Ta<sub>2</sub>WMo<sub>2</sub>O<sub>14</sub> (P1); G0W0@r2SCAN; calculated E<sub>g</sub> (G0W0): 4.20 eV